DFT results

Task: estimate the MACE-MPA-0 (machine-learned potential) result for Al4Ni3Pt [R3] (remark: without LO-TO splitting).
Answer: ω_max(Γ) 355 cm^-1

Task: estimate the r2SCAN meta-GGA result for MoN [P63/mmc] (remark: without LO-TO splitting).
Answer: ω_max(Γ) 601 cm^-1

Task: estimate the r2SCAN+D3(BJ) result for Mg3As2 [Pn-3m] (remark: without LO-TO splitting).
Answer: ω_max(Γ) 374 cm^-1

Task: estimate the MACE-MPA-0 (machine-learned potential) result for TaSnBa2O6 [P4/mmm] (remark: without LO-TO splitting).
Answer: ω_max(Γ) 554 cm^-1

Task: estimate the DFT (PBE) result for ZrSi2 [Fddd] (in the TaSi2 lattice) (remark: without LO-TO splitting).
Answer: ω_max(Γ) 450 cm^-1

Task: estimate the PET-OMAD-S (machine-learned potential) result for LiAuSe [P4/mmm] (remark: without LO-TO splitting).
Answer: ω_max(Γ) 319 cm^-1

Q: What does PET-OMat-S (machine-learned potential) give for TaGeC2 [P3m1] (remark: without LO-TO splitting)?
A: The ω_max(Γ) is 704 cm^-1.

Task: estimate the DFT (PBEsol) result for HfO [Fm-3m] (in the HfC lattice) (remark: without LO-TO splitting).
Answer: ω_max(Γ) 309 cm^-1

Task: estimate the PET-MAD-S 1.6 (machine-learned potential) result for Ge7S2Se5 [Immm] (remark: without LO-TO splitting).
Answer: ω_max(Γ) 229 cm^-1

Task: estimate the rVV10 result for Sn3PtSe8 [P-3m1] (remark: without LO-TO splitting).
Answer: ω_max(Γ) 229 cm^-1

Q: What does MACE-MPA-0 (machine-learned potential) give for rocksalt HfN (biaxially strained by +1.5% in the (001) plane) (remark: without LO-TO splitting)?
A: The ω_max(Γ) is 401 cm^-1.

Q: What does DFT (PBEsol) give for Cd3SSeTe [P3m1] (remark: without LO-TO splitting)?
A: The ω_max(Γ) is 263 cm^-1.

Q: What does DFT (PBEsol) give for TiZrPbSrO6 [Pmm2] (remark: without LO-TO splitting)?
A: The ω_max(Γ) is 785 cm^-1.

Q: What does DFT (PBEsol) give for Ba2H3NO6 [P-62m] (remark: without LO-TO splitting)?
A: The ω_max(Γ) is 3667 cm^-1.

Q: What does r2SCAN meta-GGA give for SbNbO4 [Cmmm] (external pressure of 4 GPa) (remark: without LO-TO splitting)?
A: The ω_max(Γ) is 677 cm^-1.

Q: What does DFT (PBEsol) give for CoSbS [P213] (-2.4% biaxial strain parallel to (001), zero out-of-plane strain) (remark: without LO-TO splitting)?
A: The ω_max(Γ) is 376 cm^-1.